Simulation summary

| Formula | Symmetry | Case | Functional | Remark | Result |
|---|---|---|---|---|---|
| reaction Ir(EtCp)(cod)* → Ir(cyclo[C(CHCH3)CHCHCHCH])(cod)* + H* on Ir(211) | - | cod: 1,5-cyclooctadiene | harmonic transition-state theory on optB88-vdW//rev-vdW-DF2 | the same calculation in rev-vdW-DF2 missed its lab check on barriers | log10 of the forward rate constant in s⁻¹ at 200 °C 5.7; log10 of the forward rate constant in s⁻¹ at 300 °C 7.1; log10 of the forward rate constant in s⁻¹ at 400 °C 8.0; log10 of the site-normalized backward rate constant in s⁻¹ at unit coverages, 300 °C -3.0; log₁₀ of the surface reaction probability per collision from the gas phase at 300 °C 0.0 |
| amorphous InGaZnO4 | - | In atom (bonded to 5 O; 3.07 Å from the defect) at interstitial H (charge -1; as H on metal; nearest metals In at 1.8 Å, In at 2.0 Å, Ga at 3.0 Å, Ga at 3.0 Å and In at 3.1 Å) | r2SCAN | such values missed their lab check, which had only other elements; a learned potential made the glass; usually not the lowest form at this charge; includes a lasting rearrangement of the glass; the sign means little, as η is near 1 | ¹¹⁵In quadrupolar coupling constant C_Q -212 MHz; ηQ 0.96 |
| monoclinic (P21/c) HfO2 | - | clamped to the polar phase's (011) plane at +1% biaxial strain, in its own lowest orientation | r2SCAN+rVV10 | not checked against measurements | computed E_gap 4.65 eV |
| F-terminated α-Al₂O₃(0001) (15.3 F/nm²) | - | ligand transfer F* + AlCl(CH3)2 → Cl* + AlF(CH3)2, which hands Cl to a top Al atom (originally bonded to 3 O and 3 F; already with 2 Cl in place of as many F), surface unit cell of 1.37 nm² | rev-vdW-DF2//r2SCAN+rVV10 | r2SCAN+rVV10 missed its lab check on barriers; a lower path may exist; a surface atom is also pulled from its site; the product has a lower form | largest cumulative energy rise from any state to a later one on the reaction and desorption pathway 1.71 eV |
| O_i in a-In-Ga-O (In:Ga = 2:1) | - | peroxide site, bond lengths at q = 0: O(1)–Ga 1.98 Å, O(1)–In 2.26 Å, O(2)–In 2.22 and 2.24 Å | HSE06 | a learned potential made the glass; not checked against measurements, and a related check on crystals missed; a single hole may be bound too weakly; one site in one model | (0/-) acceptor level below the conduction band 0.32 eV; (-/2-) double acceptor level below the conduction band 1.16 eV; (0/-) acceptor level above the valence band 2.07 eV; (-/2-) double acceptor level above the valence band 1.23 eV |
| gaseous SeCl(NH2) | - | name: amidochloroselenium | CCSD(T)//ωB97X-D3(BJ) | not checked against measurements | vertical ionisation energy (VIE) 9.14 eV; ionization energy (adiabatic) 8.78 eV; adiabatic electron affinity (anion is a weakly bound complex of fragments) 1.76 eV; anion VDE (anion is a weakly bound complex of fragments) 4.38 eV |
| one added water molecule (whole or as two hydroxyls) in amorphous In-Ga-Zn oxide (In:Ga:Zn = 3:1:2) | - | mean over sites beside voids, Fermi level at the conduction band minimum, against water vapour | HISS | a learned potential made the glass; not checked against measurements, and a related check on crystals missed; without dispersion | formation energy (charge 0, as two hydroxyls) -1.16 eV; formation energy (charge 0, as a whole molecule) -0.39 eV |
| otherwise H-covered Si(001)-2×1, with one P atom in the nearest like top site that isn't bonded to the site | - | reaction SiHCl3(g) → SiHCl2* + Cl* (dissociative adsorption) at the two atoms of one dimer (bare Si and bare Si), no H on P, 2.36 nm² cell | transition-state theory on RPBE//r2SCAN+rVV10 | r2SCAN+rVV10 missed its lab check on barriers | log10 of the rate in s⁻¹ per unoccupied site for gas-phase reactant at 1 Torr crossing the barrier at 400 °C -2.5; log10 of the rate in s⁻¹ per unoccupied site for gas-phase reactant at 1 Torr crossing the barrier at 600 °C -1.6; log10 of the rate in s⁻¹ per unoccupied site for gas-phase reactant at 1 Torr crossing the barrier at 800 °C -1.0; log10 of the rate in s⁻¹ per unoccupied site for gas-phase reactant at 1 Torr crossing the barrier at 1000 °C -0.5 |
| dehydrated surface of amorphous SiO₂ bearing strained, exposed Si centers and 1.4 free OH groups per square nanometer | - | reaction [C6H5N]H* + HfCl4 → [C6H5N]HfCl3* + HCl at a full inhibitor layer of aniline (bound by aniline → C6H6N* + H*; 1.4 per nm²), 1.45 nm² surface unit cell | optB88-vdW//r2SCAN+rVV10 | not checked against measurements; one patch of a glass that a learned potential made; the slab has a lower form | overall reaction energy, separated reactants to separated products 0.19 eV |
| clean (0001) surface of ruthenium | - | reaction Mo(NtBu)2(NMe2)2 → Mo(NtBu)(NMe2)2* + NtBu* (Mo(NtBu)2(NMe2)2 = bis(tert-butylimido)bis(dimethylamido)molybdenum), cell footprint 1.57 nm², gas pressure set to 10 Pa | transition-state theory on optB88-vdW//r2SCAN+rVV10 | r2SCAN+rVV10 missed its lab check on sticking probabilities; other bonds change too; with estimated vibrations | log10 of net reaction events per site per second at 150 °C, disregarding competing reactions 4.2; log10 of net reaction events per site per second at 250 °C, disregarding competing reactions 4.1; log10 of net reaction events per site per second at 350 °C, disregarding competing reactions 4.1; log10 of net reaction events per site per second at 450 °C, disregarding competing reactions 4.0 |
| isolated neutral Al–Si atom pair | - | lowest electronic state found, positive when Si carries the partial positive charge | scalar-relativistic r2SCAN | - | dipole moment at R = 0.4 Å 0.13 D; dipole moment at R = 0.45 Å 0.15 D; dipole moment at R = 0.5 Å -1.54 D; dipole moment at R = 0.6 Å -0.55 D; dipole moment at R = 0.7 Å -0.64 D; dipole moment at R = 0.8 Å -0.73 D |
| MeCp adlayer on the Rh(211) surface | - | 1.78 nm² surface supercell | rev-vdW-DF2 | - | Φ at 2.2 adsorbates per nm² 3.84 eV; adsorbate Bader charge, averaged over the adlayer, at 2.2 adsorbates/nm² -0.24 e; Φ at 2.8 adsorbates per nm² 3.75 eV; adsorbate Bader charge, averaged over the adlayer, at 2.8 adsorbates/nm² -0.26 e; Φ at 3.4 adsorbates per nm² 3.56 eV; adsorbate Bader charge, averaged over the adlayer, at 3.4 adsorbates/nm² -0.30 e |
| Ni | Fm3̄m | O adatom on the (111) surface, O at the A-type step, bound to 1 step-edge Ni, unreconstructed vicinal (557) surface, terrace width 12.0 Å, one O per 7.3 Å of step length | PBEsol | - | local magnetic moment on O 0.5 μB |
| surface reaction NH₃* + O* → NH₂* + OH* on the Si-terminated (112) surface of tetragonal MoSi₂ | - | - | harmonic transition-state theory on r2SCAN+rVV10//rev-vdW-DF2 | the same calculation in rev-vdW-DF2 missed its lab check on barriers; the surface itself rearranges; the barrier may be too low, as DFT didn't follow the whole path; a lower minimum lies just before the saddle | log10 k_fwd (s⁻¹ per site, unit coverages) at 200 °C 11.0; log10 k_fwd (s⁻¹ per site, unit coverages) at 300 °C 11.2; log10 k_fwd (s⁻¹ per site, unit coverages) at 400 °C 11.3 |
| substrate-free 1L 1T-SnSe₂ containing an intralayer Sn interstitial | - | - | dielectric-dependent range-separated hybrid r2SCAN | depends on the cell's size; the same atoms are lower as another defect; such values missed their lab check | (+/0) donor level above the valence band 1.48 eV; (+/0) donor level below the conduction band 0.88 eV; vacuum-referenced (+1/0) charge transition level -5.57 eV |
| vacant O site in amorphous Ga₂O₃ | - | N = 180 atoms, sample 4, EF − E_CBM = 0, with respect to ½O₂ | HSE06 | a learned potential made the glass; not checked against measurements; corrected for the glass's own relaxation; a lower path may be missing | E_f + Em (lowest formation energy, long-range migration barrier), q = +2 5.12 eV |
| tetragonal (P42/nmc) HfO2 with Sc on 12.5% of the cation sites and Ta on 12.5% of the cation sites | - | stress-free, one quasi-random Hf24Sc4Ta4O64 cell | HSE06 | the same calculation in r2SCAN+rVV10 missed its lab check; the tetragonal cell is distorted, and is tetragonal only on average | average low-frequency dielectric constant at constant strain 34.4; lowest principal static dielectric constant at constant strain 17.9; intermediate principal value of the clamped static dielectric tensor 38.6; largest principal static dielectric constant at fixed strain 46.9 |
| Sn on W's site beside a vacancy of S in free-standing monolayer 2H-WS2 | - | - | dielectric-dependent range-separated hybrid r2SCAN | such values missed their lab check | (+/0) donor level above the valence band 0.50 eV; (+/0) donor level below the conduction band 2.43 eV; vacuum-referenced (+1/0) charge transition level -5.93 eV; (0/-) acceptor level above the valence band 1.47 eV; (0/-) acceptor level below the conduction band 1.46 eV; vacuum-referenced (0/-1) charge transition level -4.96 eV |
| tetragonal (P42/nmc) Hf₀.₅Zr₀.₅O₂ co-doped with Al on 3.12% and Y on 3.12% of the cation sites, with compensating vacancies on 1.56% of the O sites | - | 0 GPa, Hf₁₅Zr₁₅AlYO₆₃ quasirandom supercell, single configuration | PBEsol | not checked against measurements; the tetragonal cell is distorted, and is tetragonal only on average | direction-averaged optical permittivity 5.25 |
| NiAl | Pm3̄m | freestanding 0.72-nm-thick (100)-oriented thin film, 5 atomic layers thick, Al-terminated top and bottom, top side covered with 6.1 ordered F adatoms per nm² | r2SCAN | - | relaxed d_1,2 (top layer = 1) 1.307 Å; relaxed d_2,3 (top layer = 1) 1.516 Å; relaxed d_3,4 (top layer = 1) 1.498 Å |
| gaseous AlMe3(NH3) | - | name: amminetrimethylaluminium | ωB97M-V without VV10//ωB97X-D3(BJ) | - | total dipole moment 4.84 D |
| the reaction SiH* → H* + Si* on Ni/Si-terminated NiSi(111) | - | - | optB88-vdW//rev-vdW-DF2 | the same calculation in rev-vdW-DF2 missed its lab check | activation barrier relative to the adsorbed reactant 0.62 eV |
| Cl adatom on free-standing phosphorene | - | - | rev-vdW-DF2 | such values missed their lab check | (+/0) donor level above the valence band -0.20 eV; (+/0) donor level below the conduction band 0.98 eV; vacuum-referenced (+1/0) charge transition level -5.35 eV; (0/-) acceptor level above the valence band 0.68 eV; (0/-) acceptor level below the conduction band 0.11 eV; vacuum-referenced (0/-1) charge transition level -4.48 eV |
| hexagonal La₂O₃ | - | interstitial O, ground-state configuration in each charge state | r2SCAN | not checked against measurements | relaxation volume in charge state 0 14.5 Å³; slope of the defect formation energy versus biaxial strain in the (001) plane (tensile positive) for charge state 0 -94 meV/%; dE_f/dε for uniaxial stress ∥ [100] (ε > 0 in tension, q = 0, min. over orientations) -54 meV/%; strain derivative of the defect formation energy for uniaxial stress along [100] (tensile strain positive), charge state 0, maximum over defect orientations 0 meV/% |
| gaseous GaMe2(NHtBu) | - | name: (tert-butylamido)dimethylgallium | ωB97M-V//ωB97X-D3(BJ) | not checked against measurements | ionization energy (adiabatic) 7.66 eV |
| polar o-Hf₀.₅Zr₀.₅O₂ with 12.5% of the cations replaced by Sc and 3.12% of the O sites left vacant as compensation | - | ε_biax = 0%, (001) film, one Hf₁₄Zr₁₄Sc₄O₆₂ SQS, monodomain, axes: 1 long, 3 along P (P = 0 in fluorite) | PBEsol | not checked against measurements | piezoelectric modulus e31 0.42 C/m²; piezoelectric modulus e32 -1.30 C/m²; piezoelectric modulus e15 0.07 C/m²; piezoelectric modulus e24 0.81 C/m² |
| pristine RuAl(110) | - | C atom (in C8H12Pt; bonded to 3 H and C) of reacted Pt(MeCp)Me3 (split into C8H12Pt (on Al and Ru), CH3 (on Al and Ru) and H (on Ru)), θ = 1.00 nm⁻² | PBEsol ΔSCF on r2SCAN+rVV10 geometries | not checked against measurements; other products may be lower | core-level C 1s binding-energy shift (relative to C bonded to 3 H and C in gaseous Pt(MeCp)Me3, after adding the adsorbate-free surface's work function) -1.51 eV |
| a shorted capacitor of polar (Pca21) Hf0.5Zr0.5O2 (001) between Mo(110) electrodes | - | 8 cation planes thick, ordered alloy, bcc Mo strained to fit the film, abrupt single-domain model, polarization counted from cubic fluorite, with 1/2 H added for each outermost cation at its top interface, polarized toward the top interface | RPBE on r2SCAN+rVV10 geometries | not checked against measurements | Ez in the film (+z along the out-of-plane polarization) 0.6 MV/cm |
| FeB-type TiSi | - | - | RPBE + Boltzmann transport | the same calculation in r2SCAN missed its lab check | electron mean free path λ along a at 295 K, from the ρλ product and the phonon-limited resistivity 14.1 nm; phonon-limited electron mean free path at 295 K along the b axis, calculated as ρλ divided by the phonon-limited resistivity 13.4 nm; phonon-limited electron mean free path at 295 K along the c axis, calculated as ρλ divided by the phonon-limited resistivity 14.4 nm; current-weighted electron MFP along a at 295 K 15.0 nm; b-axis electron mean free path at 295 K (current-weighted average) 14.2 nm; electron mean free path along [001], weighted by contribution to the current, at 295 K 15.3 nm |
| 10-cation-layer free-standing (112̄0) slab of hexagonal wurtzite ZnO (P63mc) | - | adsorbate density 3 H₂O/29 Å² on each face | PBEsol on r2SCAN+rVV10 geometries | the same calculation in r2SCAN+rVV10 missed its lab check | surface energy σ (mean of both faces, relative to the crystal and free H2O at 0 K) -0.66 J m-2; ΔE per adsorbed H₂O with respect to the clean film (negative when adsorption is favored) -1.033 eV |
| BPSG with an atomic ratio B:P:Si = 3:2:14 (modeled as Si₂₈B₆P₄O₇₅) | - | reaction Si-O + H2O → Si-OH + H-O of one molecule with one Si-O bond, one scissile bond of 1.62 Å selected for a low-lying transition state, with 4 O around the target Si and 2 Si around the leaving O, whose other bond is at 144° to it | rev-vdW-DF2 on r2SCAN+rVV10 geometries | the same calculation in r2SCAN+rVV10 missed its lab check on reaction energies; the glass is a bond-switching model | ΔEr with respect to the isolated gas molecule and the empty glass host (exothermic if < 0) -0.32 eV |
| polar o-ZrO₂ with 6.25% of the cations replaced by Gd and 1.56% of the O sites left vacant as compensation | - | (001) film, +3% biaxial strain, one Zr₃₀Gd₂O₆₃ SQS | r2SCAN+rVV10 | not checked against measurements | cell length a 5.435 Å; lattice parameter b 5.240 Å; c lattice parameter 5.037 Å |